* zincblende Ge0.5Si0.5, Au_{Ge} defect: DD-RSH-CAM zero-phonon line energy E_ZPL for capture of an electron by the defect with charge 0 0.51 eV
* indium gallium zinc oxide (R3m), Na_{Ga} defect: HSE zero-phonon line energy E_ZPL for capture of an electron by the defect with charge -1 1.64 eV, Franck–Condon shift for electron capture at charge -1 1.06 eV, mean phonon energy of the q → q − 1 electron-capture transition with q = -1 45 meV, lower bound on the HR factor for electron capture at charge -1 23.4, classical activation energy for non-radiative electron capture by a centre of charge -1 0.08 eV
* C (Fd-3m), Y on C's site: DD-RSH-CAM (remark: not converged with the cell's size; this method missed its lab check on levels) zero-phonon line energy E_ZPL for capture of an electron by the defect with charge 0 3.00 eV, Franck–Condon shift for electron capture at charge 0 0.36 eV, mean phonon energy of the q → q − 1 electron-capture transition with q = 0 72 meV, lower bound on the HR factor for electron capture at charge 0 5.1, classical activation energy for non-radiative electron capture by a centre of charge 0 4.81 eV, E_em (radiative e⁻ capture, initial charge 0) 2.64 eV
* sphalerite zinc selenide, Cr_{Zn} defect: HSE (remark: this method missed its lab check on levels) zero-phonon line energy E_ZPL for capture of an electron by the defect with charge +1 1.93 eV, Franck–Condon shift for electron capture at charge +1 0.37 eV, mean phonon energy of the q → q − 1 electron-capture transition with q = +1 24 meV, lower bound on the HR factor for electron capture at charge +1 15.5, classical activation energy for non-radiative electron capture by a centre of charge +1 1.66 eV, E_em (radiative e⁻ capture, initial charge +1) 1.56 eV
* arsenic triselenide (C2/m), Ru_{As} defect, Wyckoff letter i, multiplicity 4, bonded to 6 Se, mean bond length 2.68 Å: HSE (remark: may be too deep; this method missed its lab check on levels) ZPL for capture of a valence-band hole (initial charge state -1) 0.63 eV, Franck–Condon shift for hole capture at charge -1 0.12 eV, luminescence band maximum for radiative capture of a hole by the defect with charge -1 0.51 eV, PL FWHM (300 K, hole capture, initial charge -1) 0.18 eV
* anatase titanium dioxide (I41/amd), Cl_{i} defect: r²SCAN with HSE06 band edges (remark: a lower state may be missing) ZPL for capture of a valence-band hole (initial charge state -1) 2.10 eV, Franck–Condon shift for hole capture at charge -1 1.17 eV, average phonon energy ⟨ħω⟩ for hole trapping at a defect of charge -1 44 meV, lower bound on the electron–phonon coupling strength (Huang–Rhys S) for hole capture at defect charge -1 26.7, classical hole capture barrier (q = -1) 0.18 eV, PL FWHM (300 K, hole capture, initial charge -1) 0.64 eV
* ferroelectric LiTaO3 (R3c), Sb on Ta's site: r²SCAN with HSE06 band edges ZPL for capture of a valence-band hole (initial charge state -2) 4.09 eV, Franck–Condon shift for hole capture at charge -2 1.13 eV, average phonon energy ⟨ħω⟩ for hole trapping at a defect of charge -2 75 meV, lower bound on the electron–phonon coupling strength (Huang–Rhys S) for hole capture at defect charge -2 15.1, classical hole capture barrier (q = -2) 1.93 eV, PL FWHM (300 K, hole capture, initial charge -2) 0.73 eV
* ordered In0.125Al0.875N (Cm), Ni_{i} defect, ordered phase of the alloy: HSE (remark: a lower state may be missing; this method missed its lab check on levels) zero-phonon line energy E_ZPL for capture of an electron by the defect with charge +2 2.71 eV, Franck–Condon shift for electron capture at charge +2 1.06 eV, mean phonon energy of the q → q − 1 electron-capture transition with q = +2 63 meV, classical activation energy for non-radiative electron capture by a centre of charge +2 0.64 eV, E_em (radiative e⁻ capture, initial charge +2) 1.65 eV, emission FWHM at 300 K for electron capture in charge state +2 0.67 eV